First-principles data

According to DFT (r2SCAN), InAl2N3 (space group Cmc21) (remark: without LO-TO splitting) has a highest-frequency Γ mode without LO–TO splitting of 729 cm^-1. At the DFT (PBEsol) level, Pb2SeTe (space group R-3m) (-1.5% (0001) biaxial strain) shows an energy difference ΔE with respect to the unstrained lattice of 2.989 meV/atom and an average in-plane normal stress (+ tensile, − compressive) of -1.048 GPa. At the hybrid DFT (HSE06) level, BaSrMg (space group F-43m) shows a density of states within about 0.2 eV of the Fermi energy of 1.481 states/eV per atom and a mean Fermi speed of 2.799 10⁵ m/s. According to r²SCAN+D3(BJ), orthorhombic BaSi2 (remark: doubtful) has a direction-averaged optical dielectric constant of 10.32 and a static refractive index n(0) averaged over directions of 3.213. At the r²SCAN+SOC level, Zn3Si (space group P63/mmc) shows a formation energy per atom of 0.28 eV atom⁻¹. At the rMS-RPBEl level, Rb2HgTe (space group Fm-3m) (remark: doubtful) shows a reciprocal of the direction-averaged inverse hole effective mass of 1.001 m₀. According to PBEsol+SOC, Co4Si (space group I4/m) (-1.5% uniaxial strain along [001]) has a net magnetization of 0.91 μB/atom. At the PET-OMat-S (machine-learned potential) level, Cd2Mg3ZnTe6 (space group P1) shows a Voigt–Reuss–Hill shear modulus of 13.45 GPa, a Hill-averaged Young's modulus of 35.77 GPa, a maximum phonon frequency at Γ (simulation cell) of 251.6 cm^-1, a formation energy referenced to the Cc phases of CdZn2Te3 and CdMg2Te3 of 3.377 meV/atom, a Poisson's ratio (Voigt–Reuss–Hill average) of 0.330 and a longitudinal wave speed cL in a polycrystal of 3.408 km/s. According to GFN1-xTB (tight binding), Ga4AlP4Sb (space group Imm2) (-1% (001) biaxial strain) has a cell volume per atom of 22.9 Å³/atom. At the hybrid DFT (HSE06) level, Pb2Hg2S3Se (space group R-3m) shows a formation energy per atom of -0.29 eV atom⁻¹. At the rVV10 level, Hf2GeS4Se2 (space group Cm) (uniaxially strained by -1% along [010]) (remark: doubtful: the gap is so narrow that the bands may be crossed or inverted) shows a calculated band gap of 0.12 eV. At the r²SCAN+SOC level, In2B3P2Sb3 (space group Imm2) (in the In2B3As2Sb3 lattice) shows a calculated band gap of 0.00 eV. According to MACE-MPA-0 (machine-learned potential), Ta2MoNi (space group P4/mmm) has a Voigt–Reuss–Hill shear modulus of 63.68 GPa, a Hill-averaged Young's modulus of 171.3 GPa, a stiffness matrix element C11 of 328.9 GPa, a stiffness matrix element C12 of 156.4 GPa, a stiffness matrix element C13 of 123.6 GPa and a stiffness matrix element C33 of 231.4 GPa. According to hybrid DFT (HSE06), Ca6SnS8 (space group Fm-3m) has a calculated band gap of 2.17 eV. According to optB88-vdW, YLaRu2Sn2 (space group P4mm) (in the CaLaRu2Sn2 lattice) has a density of states within about 0.2 eV of the Fermi energy of 0.739 states/eV per atom. At the DFT (PBEsol) level, MnPd2PtO6 (space group Cmmm) (+1.5% biaxial strain in the (001) plane, other dimensions held) (remark: doubtful; without LO-TO splitting) shows a highest-frequency Γ mode without LO–TO splitting of 698 cm^-1.